ZnCdGe₂P₄ in I4̄ by DFT (r2SCAN) -> electronic dielectric permittivity ε_el (r2SCAN meta-GGA) 10.79
Sr₂RbNF₂ in P3̄m1 by DFT (r2SCAN) -> electronic dielectric permittivity ε_el (r2SCAN meta-GGA) 3.48
HfGa₂Ba₄TeO₁₂ in C2/m by DFT (r2SCAN) -> electronic dielectric permittivity ε_el (r2SCAN meta-GGA) 4.30
Be₃CdTe₄ in I4̄2m by DFT (r2SCAN) -> electronic dielectric permittivity ε_el (r2SCAN meta-GGA) 7.14
Zr2Sb2O7 in C2/c by DFT (r2SCAN) -> electronic dielectric permittivity ε_el (r2SCAN meta-GGA) 5.18
AgTbSe₂ in Pnma by DFT (r2SCAN) -> electronic dielectric permittivity ε_el (r2SCAN meta-GGA) 7.25
BaHgS2 in Pmc21 by DFT (r2SCAN) -> electronic dielectric permittivity ε_el (r2SCAN meta-GGA) 6.12
Na2W2O7 in Cmc21 by DFT (r2SCAN) -> electronic dielectric permittivity ε_el (r2SCAN meta-GGA) 4.30
MoSr₃O₆ in R3̄ by DFT (r2SCAN) -> electronic dielectric permittivity ε_el (r2SCAN meta-GGA) 3.85
diniobium pentoxide (Nb₂O₅) in Pmmn by DFT (r2SCAN) -> electronic dielectric permittivity ε_el (r2SCAN meta-GGA) 4.83
thorium ditelluride (ThTe₂) in P3̄m1 by DFT (r2SCAN) -> electronic dielectric permittivity ε_el (r2SCAN meta-GGA) 7.59
Pb₂RaTeSe₂ in Cmcm by DFT (r2SCAN) -> electronic dielectric permittivity ε_el (r2SCAN meta-GGA) 10.56
zinc disulfide (ZnS₂) in Pa3̄ by DFT (r2SCAN) -> electronic dielectric permittivity ε_el (r2SCAN meta-GGA) 7.52
Cu₂AgPS₄ in Pmn2₁ by DFT (r2SCAN) -> electronic dielectric permittivity ε_el (r2SCAN meta-GGA) 7.81
Sn₃Ba₂O₈ in C2/m by DFT (r2SCAN) -> electronic dielectric permittivity ε_el (r2SCAN meta-GGA) 3.53
Cd₁₂Hg₅PbSe₆S₁₂ in Cm by DFT (r2SCAN) -> electronic dielectric permittivity ε_el (r2SCAN meta-GGA) 6.63
AlLaN₂ in Pna2₁ by DFT (r2SCAN) -> electronic dielectric permittivity ε_el (r2SCAN meta-GGA) 6.32
XeF₈Te in R3̄ by DFT (r2SCAN) -> electronic dielectric permittivity ε_el (r2SCAN meta-GGA) 2.02
Y₃Rb₂BO₄N₂ in R3̄m by DFT (r2SCAN) -> electronic dielectric permittivity ε_el (r2SCAN meta-GGA) 3.67
KCuSe in P63/mmc by DFT (r2SCAN) -> electronic dielectric permittivity ε_el (r2SCAN meta-GGA) 6.73
Be₅Cd₂Hg₃Te₁₀ in C2 by DFT (r2SCAN) -> electronic dielectric permittivity ε_el (r2SCAN meta-GGA) 8.55
HgZn5O6 in P31m by DFT (r2SCAN) -> electronic dielectric permittivity ε_el (r2SCAN meta-GGA) 6.30
(NH₄)₂Cd(NH₃)₂(C₂O₄)Cl₂ in P1̄ by DFT (r2SCAN) -> electronic dielectric permittivity ε_el (r2SCAN meta-GGA) 2.65
Al₂SF₄ in P4₂/n by DFT (r2SCAN) -> electronic dielectric permittivity ε_el (r2SCAN meta-GGA) 2.75